Simulation summary

## AlMgCaLiS4 (Pc), (110)-oriented surface
PBEsol results
surface energy σ: 0.56 J m⁻²

## GeSb2Te4 (C2/m), (001)-oriented surface
r2SCAN+rVV10 results
surface energy σ: 0.23 J m⁻²

## AuZn3AgO5 (Cm), (20-1)-oriented surface
r2SCAN results
remark: may be polar
surface energy σ: 0.89 J m⁻²

## CoVB (P-62m), (10-10)-oriented surface
PBEsol results
surface energy σ: 3.76 J m⁻²

## Os2RuZr6 (I4/mcm), (102)-oriented surface
r2SCAN results
surface energy σ: 2.03 J m⁻²

## Rh2B (P4_2/mnm), (111)-oriented surface
r2SCAN results
remark: perhaps lowered by a distortion
surface energy σ: 1.92 J m⁻²

## Tc4MoSi3 (C2/m), (10-1)-oriented surface
r2SCAN results
surface energy σ: 2.29 J m⁻²

## BiNa2SbS4 (P2_1/m), (110)-oriented surface
r2SCAN results
surface energy σ: 0.28 J m⁻²

## GeSiBr (P63/mmc), (0001) surface
r2SCAN+rVV10 results
surface energy σ: 0.12 J m⁻²

## CuLuO2 (P6_3/mmc), (10-10)-oriented surface
r2SCAN results
surface energy σ: 0.92 J m⁻²

## MgAs4 (P4_12_12), (110)-oriented surface
r2SCAN results
remark: may be polar
surface energy σ: 0.71 J m⁻²

## Cd3MgSe4 (P-43m), (100)-oriented surface
r2SCAN results
surface energy σ: 0.50 J m⁻²

## rock-salt InN (Fm-3m), (100) surface
r2SCAN results
surface energy σ: 1.00 J m⁻²

## Sc6Al2N (Fm-3m), (100) surface
r2SCAN results
surface energy σ: 1.35 J m⁻²

## Al6CoSi2 (P-62m), (10-10)-oriented surface, nonmagnetic calculation
r2SCAN results
surface energy σ: 0.92 J m⁻²

## SnZnBeGeAs4 (I-4), (211)-oriented surface
r2SCAN results
surface energy σ: 0.79 J m⁻²

## Ni3Ta2Si (P6_3/mmc), (11-20)-oriented surface
r2SCAN results
surface energy σ: 2.64 J m⁻²

## GaInCs6Sb4 (P2_1/m), (001)-oriented surface
r2SCAN results
surface energy σ: 0.14 J m⁻²

## Ta2KRb3Cs2O8 (R3), (11-20)-oriented surface
r2SCAN results
remark: perhaps lowered by a distortion
surface energy σ: 0.23 J m⁻²

## Sr6Mg23Zn (Fm-3m), (100) surface
r2SCAN results
surface energy σ: 0.66 J m⁻²

## Sc3Mg3Na3TeSe8 (Cm), (001)-oriented surface
r2SCAN results
surface energy σ: 0.50 J m⁻²

## In2Ge3SiS2 (P3m1), (11-20) surface
r2SCAN+rVV10 results
surface energy σ: 1.08 J m⁻²

## MoTi2C2N (P6_3/mmc), (10-11)-oriented surface
r2SCAN results
surface energy σ: 2.39 J m⁻²

## Bi2CuLi5 (P-4m2), (101)-oriented surface
r2SCAN results
surface energy σ: 0.43 J m⁻²